Computed values

[GGA-PBEsol] In2 Pd1 Rh1 (Fm-3m) (remark: doubtful): density of states within about 0.4 eV of the Fermi level = 0.547 states/eV per atom
[r²SCAN] Cu2 S3 Se1 Sn1 Zn1 (Cc): density of states within about 0.4 eV of the Fermi level = 0.283 states/eV per atom
[GGA-PBEsol] Si4CSn2Ge (P1), Cm order with 100% unlike pairs: density of states within about 0.4 eV of the Fermi level = 0.215 states/eV per atom
[r²SCAN] Se4 Sn3 Te2 Zn3 (C2/m): density of states within about 0.4 eV of the Fermi level = 0.215 states/eV per atom
[HSE06] Ba2Nb5O9 (P4/mmm), +2.25% biaxial strain in the (100) plane: density of states within about 0.4 eV of the Fermi level = 0.114 states/eV per atom, energy relative to the unstrained cell = 16.68 meV/atom, mean in-plane stress, positive in tension = 8.437 GPa
[GGA-PBEsol] Ni2 Si2 Ti1 W1 (P21/m): density of states within about 0.4 eV of the Fermi level = 0.620 states/eV per atom
[HSE06] B2 Ni5 (Cmmm), no spin: density of states within about 0.4 eV of the Fermi level = 0.537 states/eV per atom, energy relative to the ferromagnetic start = 166.0 meV per Ni atom
[rVV10] ordered Zn0.25Hg0.75P2 (C2/m), +0.75% biaxial strain in the (100) plane (remark: doubtful: a label or description may not fit the structure that was computed): density of states within about 0.4 eV of the Fermi level = 0.176 states/eV per atom, energy relative to the unstrained cell = 0.512 meV/atom, mean in-plane stress, positive in tension = 0.553 GPa